According to PBEsol ΔSCF on r2SCAN+rVV10 geometries, an F atom (in BF2; bonded to B) of reacted BF3 (split into BF2 (on Hf and O) and F (on Hf)) on clean (001)-oriented monoclinic HfO₂ surface (areal coverage of 0.95 per square nanometer) (remark: not checked against measurements; the surface is metastable, as it has a lower form; other products may be lower) has a core-level F 1s binding-energy shift (relative to F bonded to B in gaseous BF3) of -3.50 eV. At the HSE06 ΔSCF on r2SCAN geometries level, a defect pair of a F atom occupying an O lattice site and a Cl atom occupying an O lattice site in α-alumina (space group R3̄c, No. 167) (charge -2, atom: F with 3 Al at 1.78 to 2.25 Å and 2 O at 2.09 to 2.17 Å, part of the defect) (remark: such values missed their lab check, which had only other elements) shows a core-level F 1s binding-energy shift (relative to F on O's site at charge +1) of -4.09 eV.